{"formula": "IrSi", "sg": "No. 62", "case": "Na_Si, Δμi ≤ 0 and vacancy E_f ≥ 0 as the only bounds on the rich limits, no limits from other compounds", "xc": "RPBE on r2SCAN geometries", "remark": "not checked against measurements; may not be converged with the cell's size", "Na impurity formation energy in the Ir-rich limit, referenced to bulk Na [eV]": 2.28, "Na impurity formation energy in the Si-rich limit, referenced to bulk Na [eV]": 3.61}
{"formula": "Al2Pt", "sg": "No. 225", "case": "Ca_Al", "xc": "r2SCAN meta-GGA", "remark": "not checked against measurements", "solution energy of Ca relative to bulk Ca and bulk Al [eV]": 1.17}
{"formula": "ZrSi2", "sg": "No. 63", "case": "Sb_Si, most stable of the symmetry-inequivalent sites", "xc": "RPBE on r2SCAN geometries", "remark": "not checked against measurements", "solution energy of Sb relative to bulk Sb and bulk Si [eV]": 0.91}
{"formula": "a-Nb2O5", "case": "one triplet O2 molecule, site of lowest insertion energy in one supercell, nearest atom of the unperturbed glass 2.83 Å from its center, tightest contact O–Nb 2.82 Å", "xc": "r2SCAN+rVV10", "remark": "not checked against measurements; a learned potential made the glass; the search can miss sites where the gas takes an electron or reacts", "energy of solution from the gas phase (negative if energetically favourable) [eV]": -0.40, "ZPE correction to E_sol [eV]": 0.03}
{"formula": "ZrB2", "sg": "No. 191", "case": "Sn_Zr", "xc": "PBEsol on r2SCAN geometries", "remark": "not checked against measurements; may not be converged with the cell's size", "solution energy of Sn relative to bulk Sn and bulk Zr [eV]": 6.50}
{"formula": "AlSc", "sg": "No. 221", "case": "Na_Al", "xc": "RPBE on r2SCAN geometries", "remark": "not checked against measurements", "solution energy of Na relative to bulk Na and bulk Al [eV]": 1.75}
{"formula": "additional ruthenium atom in the amorphous TiSi2O6 matrix", "case": "charge q = +2, EF − E_VBM = Eg/2, mean of the per-cell minimum-energy sites", "xc": "DD-PBE0 on r2SCAN geometries", "remark": "not checked against measurements; a learned potential made the glass", "solution energy referenced to the isolated Ru atom [eV]": -3.71}
{"formula": "a-LaAlO3", "case": "one H2 molecule, site of lowest insertion energy in one supercell, nearest atom of the unperturbed glass 2.58 Å from its center, tightest contact H–O 2.27 Å", "xc": "rev-vdW-DF2 on r2SCAN+rVV10 geometries", "remark": "not checked against measurements; a learned potential made the glass", "energy of solution from the gas phase (negative if energetically favourable) [eV]": -0.01}
{"formula": "AlNi3", "sg": "No. 221", "case": "N_i, energetically preferred site, N with 6 neighboring Ni, referenced to N2 gas", "xc": "PBEsol on rescaled r2SCAN geometries", "remark": "not checked against measurements; run without spin, though r2SCAN would give the crystal moments", "solution energy without ZPE correction [eV]": -0.65, "zero-point-corrected dissolution energy (zero-point term from r²SCAN) [eV]": -0.60}
{"formula": "additional calcium atom in the amorphous LaAlO3 matrix", "case": "charge q = +2, EF − E_VBM = Eg/2, mean of the per-cell minimum-energy sites", "xc": "DD-PBE0 on r2SCAN geometries", "remark": "not checked against measurements; a learned potential made the glass", "solution energy referenced to the isolated Ca atom [eV]": -5.25}
{"formula": "one W atom dissolved in the fluorosilicate dielectric (SiOF) with 7% F", "case": "charge q = +1, EF − E_VBM = Eg/2, mean of the per-cell minimum-energy sites", "xc": "r2SCAN meta-GGA", "remark": "not checked against measurements; the glass is a bond-switching model", "dissolution energy relative to bulk W [eV]": 6.11, "solution energy referenced to the isolated W atom [eV]": -1.81}
{"formula": "Pd2Si", "sg": "No. 189", "case": "Cd_Pd, most stable of the symmetry-inequivalent sites", "xc": "PBEsol on r2SCAN geometries", "remark": "not checked against measurements", "solution energy of Cd relative to bulk Cd and bulk Pd [eV]": 1.07}